compound	system	theory	remark	result
In-Ga-O in the amorphous phase (In:Ga at. ratio 1:2)	In atom (bonded to 5 O at 2.04 to 2.19 Å), defect-free, quenched sample 2	LAK on r²SCAN geometries	such values missed their lab check, which had only other elements; a learned potential made the glass	quadrupole coupling C_Q of ¹¹⁵In 318 MHz
reduced-density amorphous InGaZnO$_{4}$ (ρ = 4.75 g cm⁻³)	In atom (bonded to 4 O and 1 H; to 5 O without the defect; 1.99 Å from the defect) at an O vacancy holding one H (charge +1; as H on metal; the missing O was bonded to 2 In and 1 Ga; nearest metals Ga at 1.9 Å, In at 2.1 Å, In at 2.5 Å, Ga at 3.3 Å and In at 3.7 Å)	DFT (r2SCAN)	such values missed their lab check, which had only other elements; a learned potential made the glass	quadrupole coupling C_Q of ¹¹⁵In 296 MHz; field-gradient asymmetry η 0.74
amorphous 5:1:3 indium-gallium-zinc oxide	In atom (bonded to 6 O at 2.04 to 2.41 Å) (the higher in coupling of 2 such), defect-free, quenched sample 4	DFT (r2SCAN)	such values missed their lab check, which had only other elements; a learned potential made the glass	quadrupole coupling C_Q of ¹¹⁵In 192 MHz; field-gradient asymmetry η 0.83
amorphous 10:1:1 indium-gallium-zinc oxide	In atom (bonded to 5 O at 2.08 to 2.33 Å), defect-free, quenched sample 1	r²SCAN with semicore states	such values missed their lab check, which had only other elements; a learned potential made the glass	quadrupole coupling C_Q of ¹¹⁵In 401 MHz
amorphous 4:2:3 indium-gallium-zinc oxide	In atom (bonded to 5 O; 3.81 Å from the defect) at an O vacancy (charge 0; the missing O was bonded to 3 In and 1 Zn; nearest metals In at 1.8 Å, Zn at 1.8 Å, In at 2.5 Å, In at 3.1 Å and Zn at 3.6 Å)	LAK on r²SCAN geometries	such values missed their lab check, which had only other elements; a learned potential made the glass	quadrupole coupling C_Q of ¹¹⁵In 267 MHz
In$_{2}$O$_{3}$ (amorphous)	In atom (bonded to 6 O; 3.89 Å from the defect) at an O vacancy (charge +2; the missing O was bonded to 4 In; nearest metals In at 2.5 Å, In at 2.6 Å, In at 2.6 Å, In at 2.8 Å and In at 3.3 Å)	HSE06 on r²SCAN geometries	such values missed their lab check, which had only other elements; a learned potential made the glass; the sign means little, as η is near 1	quadrupole coupling C_Q of ¹¹⁵In 60 MHz
amorphous 3:2:1 indium-gallium-zinc oxide	In atom (bonded to 6 O at 2.13 to 2.26 Å), defect-free, quenched sample 2	DFT (r2SCAN)	such values missed their lab check, which had only other elements; a learned potential made the glass	quadrupole coupling C_Q of ¹¹⁵In -65 MHz; field-gradient asymmetry η 0.75
amorphous 3:1:1 indium-gallium-zinc oxide	In atom (bonded to 5 O at 2.12 to 2.17 Å), defect-free, quenched sample 1	r²SCAN with semicore states	such values missed their lab check, which had only other elements; a learned potential made the glass; the sign means little, as η is near 1	quadrupole coupling C_Q of ¹¹⁵In -171 MHz
In-Ga-O in the amorphous phase (In:Ga at. ratio 3:1)	In atom (with a share of the trapped electrons; neighbours O at 2.07, 2.14 and 2.15 Å; nearest metal In at 2.87 Å; 1.81 Å from the defect) at an O vacancy (charge 0; the missing O was bonded to 4 In; nearest metals In at 1.8 Å, In at 2.2 Å, In at 2.3 Å, In at 2.4 Å and Ga at 3.6 Å)	HSE06 on r²SCAN geometries	such values missed their lab check, which had only other elements; a learned potential made the glass	quadrupole coupling C_Q of ¹¹⁵In 259 MHz; field-gradient asymmetry η 0.12
amorphous In-Ga-Zn oxide (In:Ga:Zn = 2:1:2)	In atom (neighbours O at 2.11, 2.18, 2.18, 2.39, 2.40 and 2.44 Å; nearest metal Zn at 3.06 Å; 2.57 Å from the defect) at an O vacancy (charge +2; the missing O was bonded to 2 In, 1 Ga and 1 Zn; nearest metals Ga at 2.1 Å, Zn at 2.4 Å, In at 2.4 Å, In at 2.6 Å and Ga at 3.2 Å)	HSE06 on r²SCAN geometries	such values missed their lab check, which had only other elements; a learned potential made the glass	quadrupole coupling C_Q of ¹¹⁵In -286 MHz; field-gradient asymmetry η 0.70
amorphous 1:1:2 indium-gallium-zinc oxide	In atom (bonded to 5 O at 2.03 to 2.45 Å), defect-free, quenched sample 6	r²SCAN with semicore states	such values missed their lab check, which had only other elements; a learned potential made the glass	quadrupole coupling C_Q of ¹¹⁵In -269 MHz
In-Ga-O in the amorphous phase (In:Ga at. ratio 1:1)	In atom (bonded to 5 O; to 6 O without the defect; 2.72 Å from the defect) at interstitial H (charge +1; as a hydroxyl; nearest metals In at 2.7 Å, In at 2.7 Å, In at 2.7 Å, Ga at 3.0 Å and In at 3.3 Å)	DFT (r2SCAN)	such values missed their lab check, which had only other elements; a learned potential made the glass	quadrupole coupling C_Q of ¹¹⁵In 313 MHz; field-gradient asymmetry η 0.59